DFT results

compound, space group, system, theory, remark, result
orthorhombic Sr3TiN3H, No. 63, -, "a learned potential, on slabs that it relaxed and DFT didn't", -, "mean surface energy γ of the equilibrium morphology (slabs relaxed by ML force field, not by DFT) 0.42 J/m2; Wulff area fraction of the main facet family from slabs relaxed with a machine-learning potential but not with DFT 82 %; flatness of the equilibrium crystal shape from slabs relaxed with a machine-learning potential rather than DFT 1.2; elongation of the Wulff construction from slabs optimized with a machine learning interatomic potential but not with DFT 2.06; Wulff shape sphericity (MLIP-relaxed slabs, no DFT relaxation) 0.75"
wurtzite SiC, -, neutral C vacancy (VC), DFT (r2SCAN), -, net magnetic moment of the vacancy supercell relative to the pristine supercell 2 μB
Y3IrSn2, Pnma, -, DFT (r2SCAN), -, ρ 7.36 g/cm^3; decomposition energy (negative if stable) 3 meV atom⁻¹; cohesive energy of the solid 5.22 eV atom⁻¹; total density of states (TDOS) at EF 0.42 per eV per atom
NaCu6O8, Fm-3m, -, r2SCAN+U, -, bulk modulus B0 134 GPa
trigonal Mg2Al2Si6C7O3(11-23) surface, No. 164, -, r2SCAN+rVV10, perhaps lowered by a distortion, specific surface energy 3.0 J/m2
monoclinic ordered BaZr0.5Ti0.5S3, No. 7, -, r2SCAN+rVV10, -, ε_static (point-charge screening) 145.4
MgSc6Hf(AsO4)8, I-42m, -, DFT (r2SCAN), -, volume 12 Å3/atom
hexagonal ThNi3, No. 194, -, DFT (r2SCAN), -, magnetic moment per atom 0.0 μB per atom